1. cubic Dy<sub>2</sub>O<sub>3</sub>, Hf at the Dy position, position 24d, fractional coordinates 0.28, 0, 0.25, growth limit with the lowest E<sub>form</sub> for this defect: r2SCAN with HSE06 band edges formation energy with Fermi level in mid gap -1.72 eV
2. Ca2AlTaO6 in P21/c, (001) surface, ending in 2 O over AlTa, from the bulk band edges: HSE electron affinity 1.51 eV
3. InRhSm (0001) surface in P-62m, no. 189, top layer Rh<sub>2</sub>In<sub>3</sub>, then Sm<sub>3</sub>Rh: r²SCAN work function 4.11 eV
4. CaGe<sub>2</sub>MgO<sub>6</sub> (010) surface in C2/c, no. 15, top layer 2 O, then Ca, from the bulk band edges: HSE ionization potential 8.49 eV
5. Al<sub>5</sub>P<sub>3</sub>Se<sub>3</sub> in Pmm2, no. 25, neutral missing Se atom, 1b lattice site, (x, y, z) = (0, 0.5, 0.25), Se-rich chemical potential limit: r²SCAN unrelaxed formation energy 3.45 eV, change of net moment 0.0 μB
6. IrSSb in Pbca, no. 61, missing Sb atom, at the defect's most favorable μ limit: r2SCAN with HSE06 band edges (remark: further charges may be stable) formation energy with Fermi level at valence band top (charge 0) 3.72 eV, formation energy with Fermi level at valence band top (charge -1) 4.83 eV, formation energy with Fermi level at valence band top (charge -2) 6.35 eV
7. B-O<sub>5</sub>Ta<sub>2</sub> in C2/c, no. 15: r²SCAN formation energy -3.09 eV per atom [measured: O5Ta2 (phase not stated): formation enthalpy = -488.8 kcal/mol, or -3.028 eV/atom (298 K, combustion calorimetry)]
8. baghdadite (Ca<sub>3</sub>O<sub>9</sub>Si<sub>2</sub>Zr), H interstitial: r2SCAN with HSE06 band edges transition level above valence band (+1/-1) 4.18 eV, transition level below conduction band (+1/-1) 2.15 eV
9. monoclinic HfO<sub>2</sub> in P2<sub>1</sub>/c, no. 14, C at the O position next to a Li interstitial: HSE binding energy (positive if they attract) (C_O(0) + Li_i(+1) → C_O–Li_i(+1)) 0.48 eV, binding energy (positive if they attract) (C_O(-1) + Li_i(+1) → C_O–Li_i(0)) 0.70 eV, binding energy (positive if they attract) (C_O(-2) + Li_i(+1) → C_O–Li_i(-1)) 0.84 eV
10. Al in Fm-3m, no. 225, Ni as a dilute alloying solute: r²SCAN (remark: it replaces Al) heat of solution from its element -0.81 eV, heat of solution at saturation 0.84 eV, change of volume -9.1 Å³ per solute atom
11. Ga1.75As0.25O3 in C2/m, random alloy: r²SCAN formation energy -1.90 eV per atom
12. MgP<sub>2</sub> in P4<sub>3</sub>2<sub>1</sub>2, no. 96, S at the P position, Wyckoff 8b, (x, y, z) = (0.02, 0.02, 0.63): r2SCAN with HSE06 band edges unpaired electrons (charge +1) 0.00, unpaired electrons (charge 0) 1, unpaired electrons (charge -1) 0.00
13. MnO<sub>4</sub>Ti (11-1) surface in P2<sub>1</sub>/c, no. 14, top layer O, then MnTiO<sub>2</sub>: r2SCAN+U moment within spheres of topmost atoms (Mn) 2.50 μB
14. FeOCl-type BrNTi, Br self-interstitial: r2SCAN+rVV10 with HSE06 band edges transition level above valence band (+1/-1) 1.09 eV, transition level below conduction band (+1/-1) 0.51 eV
15. Ba<sub>2</sub>GaTe<sub>5</sub>Y (010) surface in Cmc2<sub>1</sub>, no. 36, top layer YTe, then Te, from the bulk band edges: r2SCAN+rVV10 ionization potential 5.12 eV
16. AgIn<sub>0.633</sub>Al<sub>0.367</sub>O<sub>2</sub> in R-3m, no. 166, chemically disordered alloy: r²SCAN mean nearest neighbour distances (In–O) 2.17 Å, mean nearest neighbour distances (Al–O) 1.95 Å
17. monoclinic Ga<sub>2</sub>O<sub>3</sub>, Ge at the Ga position next to Ge at the Ga position: HSE (remark: shallow levels aren't counted) only stable charge 2 e
18. Ca<sub>2</sub>Hf<sub>7</sub>O<sub>16</sub> (01-12) surface in R-3, no. 148, top layer O, then O and Hf, from the bulk band edges: r²SCAN ionization potential 6.37 eV
19. Al<sub>2</sub>As<sub>4</sub>Ba<sub>2</sub>Ca in C2/m, no. 12, Al-on-Ca antisite: HSE transition level above valence band (+1/0) 0.82 eV, transition level below conduction band (+1/0) 0.01 eV
20. ordered In<sub>0.5</sub>Ga<sub>0.5</sub>N in Pmc2<sub>1</sub>, no. 26, H interstitial: r2SCAN with HSE06 band edges transition level above valence band (+1/0) 1.57 eV, transition level below conduction band (+1/0) 0.01 eV
21. AlAuMg<sub>2</sub>Se<sub>4</sub> (001) surface in I-42m, no. 121, top layer a half layer of Mg, then 2 Se: r2SCAN+rVV10 surface energy 0.61 J/m²
22. AlSbTeZn in R3m, no. 160, N at the Te position: r2SCAN+rVV10 with HSE06 band edges transition level above valence band (0/-1) 0.05 eV, transition level below conduction band (0/-1) 2.00 eV
23. MgO2 in Pa-3, (100) surface, ending in O over Mg, from the bulk band edges: HSE ionization potential 7.07 eV
24. CeClTe (001) surface in Pnma, no. 62, top layer Cl, then Ce, from the bulk band edges: r2SCAN+rVV10 ionization potential 5.68 eV